DFT results

Formula; Space group; measured; Functional; Result
TiMoCN; P4mm; -; DFT (PBEsol); volume 10 Å³/atom
HfO2; Pnma; HfO2 (phase not stated): smallest direct gap 5.9 eV; TASK; calculated smallest direct gap 6.075 eV
CaC2; P42/mnm; -; BEEF-vdW; calculated band gap 2.1 eV
BaCuInSn2; Imm2; -; DFT (r2SCAN); volume 27 Å³/atom